Calculated properties

compound; space group; theory; result
YBi2; No. 140; r2SCAN+rVV10; "states at the Fermi level per eV per atom of its element (Y 4d) 0.27; states at the Fermi level per eV per atom of its element (Bi 6s) 0.028; states at the Fermi level per eV per atom of its element (Bi 6p) 0.41"
Mg5Pt6Zn; No. 65; r2SCAN; "states at the Fermi level per eV per atom of its element (Pt 5d) 0.12; states at the Fermi level per eV per atom of its element (Zn 3d) 0.007"
MgPd3As2; C2/m; r2SCAN; "states at the Fermi level per eV per atom of its element (Pd 4d) 0.26; states at the Fermi level per eV per atom of its element (As 4s) 0.050; states at the Fermi level per eV per atom of its element (As 4p) 0.40"
Ta2Te; No. 12; r2SCAN; "states at the Fermi level per eV per atom of its element (Ta 5d) 0.54; states at the Fermi level per eV per atom of its element (Te 5s) 0.013; states at the Fermi level per eV per atom of its element (Te 5p) 0.11"
PbFCl-type EuOCl; No. 129; r2SCAN; "states at the Fermi level per eV per atom of its element (Eu 5d) 0.019; states at the Fermi level per eV per atom of its element (Eu 4f) 0.59; states at the Fermi level per eV per atom of its element (O 2p) 0.096; states at the Fermi level per eV per atom of its element (Cl 3p) 0.011"
NaMnHfS4; No. 8; r2SCAN; "states at the Fermi level per eV per atom of its element (Mn 3d) 0.38; states at the Fermi level per eV per atom of its element (Hf 5d) 0.046; states at the Fermi level per eV per atom of its element (S 3p) 0.20"
FeCo5; P-3m1; r2SCAN; "states at the Fermi level per eV per atom of its element (Fe 3d) 0.37; states at the Fermi level per eV per atom of its element (Co 3d) 0.73"
GdPaRu2; No. 123; r2SCAN; "states at the Fermi level per eV per atom of its element (Gd 5d) 0.49; states at the Fermi level per eV per atom of its element (Gd 4f) 0.035; states at the Fermi level per eV per atom of its element (Pa 6d) 0.30; states at the Fermi level per eV per atom of its element (Pa 5f) 0.71; states at the Fermi level per eV per atom of its element (Ru 4d) 0.54"
NiPt2; P-3m1; r2SCAN; "states at the Fermi level per eV per atom of its element (Ni 3d) 0.27; states at the Fermi level per eV per atom of its element (Pt 5d) 0.49"
ScZr2Ru; No. 99; r2SCAN; "states at the Fermi level per eV per atom of its element (Sc 3d) 0.49; states at the Fermi level per eV per atom of its element (Zr 4d) 0.77; states at the Fermi level per eV per atom of its element (Ru 4d) 0.21"
CaRh2Al9; I41/amd; r2SCAN; "states at the Fermi level per eV per atom of its element (Ca 3d) 0.36; states at the Fermi level per eV per atom of its element (Rh 4d) 0.32; states at the Fermi level per eV per atom of its element (Al 3p) 0.26"
Y10Au3As8O10; No. 79; r2SCAN; "states at the Fermi level per eV per atom of its element (Y 4d) 0.017; states at the Fermi level per eV per atom of its element (Au 5d) 0.073; states at the Fermi level per eV per atom of its element (As 4s) 0.020; states at the Fermi level per eV per atom of its element (As 4p) 0.11; states at the Fermi level per eV per atom of its element (O 2p) 0.002"
BaSc2Bi2; No. 139; r2SCAN+rVV10; "states at the Fermi level per eV per atom of its element (Ba 5d) 0.35; states at the Fermi level per eV per atom of its element (Sc 3d) 0.87; states at the Fermi level per eV per atom of its element (Bi 6s) 0.009; states at the Fermi level per eV per atom of its element (Bi 6p) 0.093"
MgFeIrO6; No. 163; r2SCAN+U; "states at the Fermi level per eV per atom of its element (Fe 3d) 0.065; states at the Fermi level per eV per atom of its element (Ir 5d) 0.77; states at the Fermi level per eV per atom of its element (O 2p) 0.27"
ScNi6B4; No. 121; r2SCAN; "states at the Fermi level per eV per atom of its element (Sc 3d) 0.19; states at the Fermi level per eV per atom of its element (Ni 3d) 0.50; states at the Fermi level per eV per atom of its element (B 2p) 0.28"
ordered Ta0.5Nb2.5Pt; No. 115; r2SCAN; "states at the Fermi level per eV per atom of its element (Ta 5d) 0.91; states at the Fermi level per eV per atom of its element (Nb 4d) 1.36; states at the Fermi level per eV per atom of its element (Pt 5d) 0.62"
HfNiSb; P-6m2; r2SCAN; "states at the Fermi level per eV per atom of its element (Hf 5d) 1.17; states at the Fermi level per eV per atom of its element (Ni 3d) 0.59; states at the Fermi level per eV per atom of its element (Sb 5s) 0.015; states at the Fermi level per eV per atom of its element (Sb 5p) 0.11"
Y5Sb4S; Immm; r2SCAN+rVV10; "states at the Fermi level per eV per atom of its element (Y 4d) 0.36; states at the Fermi level per eV per atom of its element (Sb 5s) 0.002; states at the Fermi level per eV per atom of its element (Sb 5p) 0.083; states at the Fermi level per eV per atom of its element (S 3p) 0.031"
Y2Pd3Ag2; No. 12; r2SCAN; "states at the Fermi level per eV per atom of its element (Y 4d) 0.58; states at the Fermi level per eV per atom of its element (Pd 4d) 0.10; states at the Fermi level per eV per atom of its element (Ag 4d) 0.026"
MoTe2; No. 12; r2SCAN+rVV10; "states at the Fermi level per eV per atom of its element (Mo 4d) 0.26; states at the Fermi level per eV per atom of its element (Te 5s) 0.002; states at the Fermi level per eV per atom of its element (Te 5p) 0.21"
La5Ge2Bi; No. 140; r2SCAN; "states at the Fermi level per eV per atom of its element (La 5d) 0.96; states at the Fermi level per eV per atom of its element (La 4f) 0.089; states at the Fermi level per eV per atom of its element (Ge 4s) 0.013; states at the Fermi level per eV per atom of its element (Ge 4p) 0.20; states at the Fermi level per eV per atom of its element (Bi 6s) 0.008; states at the Fermi level per eV per atom of its element (Bi 6p) 0.083"
TaNiRuPt; No. 47; r2SCAN; "states at the Fermi level per eV per atom of its element (Ta 5d) 0.13; states at the Fermi level per eV per atom of its element (Ni 3d) 0.49; states at the Fermi level per eV per atom of its element (Ru 4d) 0.51; states at the Fermi level per eV per atom of its element (Pt 5d) 0.22"
ordered Ga0.75Al0.25; No. 65; r2SCAN; "states at the Fermi level per eV per atom of its element (Ga 4s) 0.12; states at the Fermi level per eV per atom of its element (Ga 4p) 0.23; states at the Fermi level per eV per atom of its element (Al 3p) 0.21"
MgFeRh4Al2; No. 123; r2SCAN; "states at the Fermi level per eV per atom of its element (Fe 3d) 0.22; states at the Fermi level per eV per atom of its element (Rh 4d) 0.15; states at the Fermi level per eV per atom of its element (Al 3p) 0.11"
Hf4PdC3; No. 166; r2SCAN; "states at the Fermi level per eV per atom of its element (Hf 5d) 0.43; states at the Fermi level per eV per atom of its element (Pd 4d) 0.26; states at the Fermi level per eV per atom of its element (C 2p) 0.081"
La2NiCuZn4; Amm2; r2SCAN; "states at the Fermi level per eV per atom of its element (La 5d) 0.58; states at the Fermi level per eV per atom of its element (La 4f) 0.089; states at the Fermi level per eV per atom of its element (Ni 3d) 0.27; states at the Fermi level per eV per atom of its element (Cu 3d) 0.042; states at the Fermi level per eV per atom of its element (Zn 3d) 0.007"
CrRu2Ir; No. 123; r2SCAN; "states at the Fermi level per eV per atom of its element (Cr 3d) 1.11; states at the Fermi level per eV per atom of its element (Ru 4d) 1.17; states at the Fermi level per eV per atom of its element (Ir 5d) 0.66"
TmZrSb; No. 139; r2SCAN; "states at the Fermi level per eV per atom of its element (Tm 5d) 1.20; states at the Fermi level per eV per atom of its element (Zr 4d) 1.17; states at the Fermi level per eV per atom of its element (Sb 5s) 0.011; states at the Fermi level per eV per atom of its element (Sb 5p) 0.096"
CmFePO; No. 129; r2SCAN; "states at the Fermi level per eV per atom of its element (Cm 6d) 0.008; states at the Fermi level per eV per atom of its element (Cm 5f) 0.005; states at the Fermi level per eV per atom of its element (Fe 3d) 0.10; states at the Fermi level per eV per atom of its element (P 3p) 0.010; states at the Fermi level per eV per atom of its element (O 2p) 0.002"
Ca2YRhO6; No. 14; r2SCAN; "states at the Fermi level per eV per atom of its element (Ca 3d) 0.044; states at the Fermi level per eV per atom of its element (Y 4d) 0.073; states at the Fermi level per eV per atom of its element (Rh 4d) 1.96; states at the Fermi level per eV per atom of its element (O 2p) 0.26"
ZrAuGa; No. 187; r2SCAN; "states at the Fermi level per eV per atom of its element (Zr 4d) 0.70; states at the Fermi level per eV per atom of its element (Au 5d) 0.081; states at the Fermi level per eV per atom of its element (Ga 4s) 0.006; states at the Fermi level per eV per atom of its element (Ga 4p) 0.094"
Fe4NiPt; No. 47; r2SCAN; "states at the Fermi level per eV per atom of its element (Fe 3d) 0.52; states at the Fermi level per eV per atom of its element (Ni 3d) 0.42; states at the Fermi level per eV per atom of its element (Pt 5d) 0.26"